Simulation summary

Crystal	Symmetry	Theory	Result
B3C2La2	Cmmm, #65	DFT (r2SCAN)	ħω_p 4.26 eV; square root of the mean-square Fermi velocity 5.30 ×10⁵ m/s; figure of merit ρ0λ 15.1 ×10⁻¹⁶ Ω m²; lowest plasma frequency ωp 3.71 eV; maximum Drude plasma frequency 5.17 eV; electrical resistivity times electron mean free path (ρ·λ) for transport along the best axis 10.6 ×10⁻¹⁶ Ω m²
Mg-Ag-Zn compound MgAg3Zn3	P63/m, #176	DFT (r2SCAN)	ħω_p 6.90 eV; square root of the mean-square Fermi velocity 10.7 ×10⁵ m/s; figure of merit ρ0λ 11.6 ×10⁻¹⁶ Ω m²; lowest plasma frequency ωp 6.18 eV; maximum Drude plasma frequency 8.16 eV; electrical resistivity times electron mean free path (ρ·λ) for transport along the best axis 8.76 ×10⁻¹⁶ Ω m²
Y-Ni-Zn compound YNi2Zn5	Immm, #71	DFT (r2SCAN)	ħω_p 5.37 eV; square root of the mean-square Fermi velocity 6.23 ×10⁵ m/s; figure of merit ρ0λ 11.0 ×10⁻¹⁶ Ω m²; lowest plasma frequency ωp 4.81 eV; maximum Drude plasma frequency 5.96 eV; electrical resistivity times electron mean free path (ρ·λ) for transport along the best axis 9.05 ×10⁻¹⁶ Ω m²
MoCr3Ga2C2 (molybdenum chromium gallium carbide)	P3m1, #156	DFT (r2SCAN)	ħω_p 2.26 eV; square root of the mean-square Fermi velocity 3.30 ×10⁵ m/s; figure of merit ρ0λ 35.1 ×10⁻¹⁶ Ω m²; lowest plasma frequency ωp 1.02 eV; maximum Drude plasma frequency 2.67 eV; electrical resistivity times electron mean free path (ρ·λ) for transport along the best axis 25.5 ×10⁻¹⁶ Ω m²
La-Co-Zn compound La4CoZn3	P4/mmm, #123	DFT (r2SCAN)	ħω_p 3.52 eV; square root of the mean-square Fermi velocity 3.93 ×10⁵ m/s; figure of merit ρ0λ 17.2 ×10⁻¹⁶ Ω m²; lowest plasma frequency ωp 2.58 eV; maximum Drude plasma frequency 3.90 eV; electrical resistivity times electron mean free path (ρ·λ) for transport along the best axis 14.1 ×10⁻¹⁶ Ω m²
Ca-Pd-Ag compound Ca2PdAg	P21/m, #11	DFT (r2SCAN)	ħω_p 4.44 eV; square root of the mean-square Fermi velocity 6.70 ×10⁵ m/s; figure of merit ρ0λ 17.9 ×10⁻¹⁶ Ω m²; lowest plasma frequency ωp 3.96 eV; maximum Drude plasma frequency 5.09 eV; electrical resistivity times electron mean free path (ρ·λ) for transport along the best axis 14.4 ×10⁻¹⁶ Ω m²
Ru2MoGe (ruthenium molybdenum germanide)	P4/mmm, #123	DFT (r2SCAN)	ħω_p 6.13 eV; square root of the mean-square Fermi velocity 5.75 ×10⁵ m/s; figure of merit ρ0λ 8.09 ×10⁻¹⁶ Ω m²; lowest plasma frequency ωp 4.42 eV; maximum Drude plasma frequency 6.83 eV; electrical resistivity times electron mean free path (ρ·λ) for transport along the best axis 6.70 ×10⁻¹⁶ Ω m²
PtTi4S8	C2/m	DFT (r2SCAN)	ħω_p 1.93 eV; square root of the mean-square Fermi velocity 3.39 ×10⁵ m/s; figure of merit ρ0λ 48.1 ×10⁻¹⁶ Ω m²; lowest plasma frequency ωp 1.54 eV; maximum Drude plasma frequency 2.44 eV; electrical resistivity times electron mean free path (ρ·λ) for transport along the best axis 33.1 ×10⁻¹⁶ Ω m²
Rh-Au-Ga compound Rh3AuGa2	P4/mmm, #123	DFT (r2SCAN)	ħω_p 4.98 eV; square root of the mean-square Fermi velocity 5.33 ×10⁵ m/s; figure of merit ρ0λ 11.4 ×10⁻¹⁶ Ω m²; lowest plasma frequency ωp 3.79 eV; maximum Drude plasma frequency 5.49 eV; electrical resistivity times electron mean free path (ρ·λ) for transport along the best axis 9.31 ×10⁻¹⁶ Ω m²
CaRh4As12 (calcium rhodium arsenide)	Im-3, #204	DFT (r2SCAN)	ħω_p 2.00 eV; square root of the mean-square Fermi velocity 2.58 ×10⁵ m/s; figure of merit ρ0λ 34.2 ×10⁻¹⁶ Ω m²
Ta-Ni-Ga compound Ta2Ni9Ga	P4/mmm, #123	DFT (r2SCAN)	ħω_p 2.03 eV; square root of the mean-square Fermi velocity 1.82 ×10⁵ m/s; figure of merit ρ0λ 24.4 ×10⁻¹⁶ Ω m²; lowest plasma frequency ωp 1.36 eV; maximum Drude plasma frequency 2.30 eV; electrical resistivity times electron mean free path (ρ·λ) for transport along the best axis 19.2 ×10⁻¹⁶ Ω m²
MnCuGa	P63/mmc	DFT (r2SCAN)	ħω_p 3.84 eV; square root of the mean-square Fermi velocity 5.32 ×10⁵ m/s; figure of merit ρ0λ 18.8 ×10⁻¹⁶ Ω m²; lowest plasma frequency ωp 3.48 eV; maximum Drude plasma frequency 4.48 eV; electrical resistivity times electron mean free path (ρ·λ) for transport along the best axis 14.1 ×10⁻¹⁶ Ω m²
Sc-Al compound Sc5Al3	I4/mmm, #139	DFT (r2SCAN)	ħω_p 1.71 eV; square root of the mean-square Fermi velocity 2.17 ×10⁵ m/s; figure of merit ρ0λ 42.5 ×10⁻¹⁶ Ω m²; lowest plasma frequency ωp 1.40 eV; maximum Drude plasma frequency 1.85 eV; electrical resistivity times electron mean free path (ρ·λ) for transport along the best axis 39.6 ×10⁻¹⁶ Ω m²
In-Ga-Sn compound In8GaSn6	R-3, #148	DFT (r2SCAN)	ħω_p 4.73 eV; square root of the mean-square Fermi velocity 7.68 ×10⁵ m/s; figure of merit ρ0λ 18.0 ×10⁻¹⁶ Ω m²; lowest plasma frequency ωp 4.33 eV; maximum Drude plasma frequency 5.45 eV; electrical resistivity times electron mean free path (ρ·λ) for transport along the best axis 13.8 ×10⁻¹⁶ Ω m²
Ti6PdSb2 (titanium palladium antimonide)	P-62m, #189	DFT (r2SCAN)	ħω_p 2.92 eV; square root of the mean-square Fermi velocity 2.75 ×10⁵ m/s; figure of merit ρ0λ 16.3 ×10⁻¹⁶ Ω m²; lowest plasma frequency ωp 1.40 eV; maximum Drude plasma frequency 4.65 eV; electrical resistivity times electron mean free path (ρ·λ) for transport along the best axis 6.52 ×10⁻¹⁶ Ω m²
YCo2Sb2 (yttrium cobalt antimonide)	P4/nmm, #129	DFT (r2SCAN)	ħω_p 4.01 eV; square root of the mean-square Fermi velocity 4.70 ×10⁵ m/s; figure of merit ρ0λ 15.1 ×10⁻¹⁶ Ω m²; lowest plasma frequency ωp 3.19 eV; maximum Drude plasma frequency 4.36 eV; electrical resistivity times electron mean free path (ρ·λ) for transport along the best axis 12.9 ×10⁻¹⁶ Ω m²
ordered Ba0.25Sr0.75In	P4/mmm, #123	DFT (r2SCAN)	ħω_p 4.19 eV; square root of the mean-square Fermi velocity 7.12 ×10⁵ m/s; figure of merit ρ0λ 21.8 ×10⁻¹⁶ Ω m²; lowest plasma frequency ωp 3.48 eV; maximum Drude plasma frequency 4.50 eV; electrical resistivity times electron mean free path (ρ·λ) for transport along the best axis 18.6 ×10⁻¹⁶ Ω m²
Ag2Au2Sb (silver gold antimonide)	P4/mbm, #127	DFT (r2SCAN)	ħω_p 6.95 eV; square root of the mean-square Fermi velocity 10.9 ×10⁵ m/s; figure of merit ρ0λ 11.7 ×10⁻¹⁶ Ω m²; lowest plasma frequency ωp 6.61 eV; maximum Drude plasma frequency 7.57 eV; electrical resistivity times electron mean free path (ρ·λ) for transport along the best axis 9.68 ×10⁻¹⁶ Ω m²
Li2Mg2RuPdSn2	P-4m2	DFT (r2SCAN)	ħω_p 5.01 eV; square root of the mean-square Fermi velocity 6.08 ×10⁵ m/s; figure of merit ρ0λ 12.5 ×10⁻¹⁶ Ω m²; lowest plasma frequency ωp 4.37 eV; maximum Drude plasma frequency 5.30 eV; electrical resistivity times electron mean free path (ρ·λ) for transport along the best axis 11.5 ×10⁻¹⁶ Ω m²
Ca6Zn2O (calcium zinc oxide)	P21/c, #14	DFT (r2SCAN)	ħω_p 2.46 eV; square root of the mean-square Fermi velocity 3.13 ×10⁵ m/s; figure of merit ρ0λ 28.1 ×10⁻¹⁶ Ω m²; lowest plasma frequency ωp 2.11 eV; maximum Drude plasma frequency 2.68 eV; electrical resistivity times electron mean free path (ρ·λ) for transport along the best axis 24.2 ×10⁻¹⁶ Ω m²
Ti-Zn-In compound Ti2Zn2In	Cmmm, #65	DFT (r2SCAN)	ħω_p 2.41 eV; square root of the mean-square Fermi velocity 3.06 ×10⁵ m/s; figure of merit ρ0λ 27.7 ×10⁻¹⁶ Ω m²; lowest plasma frequency ωp 1.44 eV; maximum Drude plasma frequency 3.45 eV; electrical resistivity times electron mean free path (ρ·λ) for transport along the best axis 14.9 ×10⁻¹⁶ Ω m²
PdInSb	F-43m	DFT (r2SCAN)	ħω_p 5.70 eV; square root of the mean-square Fermi velocity 9.39 ×10⁵ m/s; figure of merit ρ0λ 14.5 ×10⁻¹⁶ Ω m²
SrCaRhP (strontium calcium rhodium phosphide)	Amm2, #38	DFT (r2SCAN)	ħω_p 1.23 eV; square root of the mean-square Fermi velocity 2.83 ×10⁵ m/s; figure of merit ρ0λ 98.1 ×10⁻¹⁶ Ω m²; lowest plasma frequency ωp 0.87 eV; maximum Drude plasma frequency 1.62 eV; electrical resistivity times electron mean free path (ρ·λ) for transport along the best axis 59.0 ×10⁻¹⁶ Ω m²
Cu-Hf-Sn compound Cu2HfSn	P63/mmc, #194	DFT (r2SCAN)	ħω_p 2.98 eV; square root of the mean-square Fermi velocity 5.41 ×10⁵ m/s; figure of merit ρ0λ 31.5 ×10⁻¹⁶ Ω m²; lowest plasma frequency ωp 2.91 eV; maximum Drude plasma frequency 3.02 eV; electrical resistivity times electron mean free path (ρ·λ) for transport along the best axis 31.0 ×10⁻¹⁶ Ω m²